DFT results

HSE06 predicts that substitutional Ti on the Si site near the Si3N4 surface covered with SiO2 (z = 1.1 Å into a-SiO2 (z = 0 at interface 2), bonding neighbors: 1 N, 3 O) (remark: one site in one model; shallow levels aren't counted) has a q(EF = E_VBM), a-Si3N4 of 0.00 e and a stable charge q with the Fermi energy at the amorphous Si3N4 conduction-band edge of -1 e.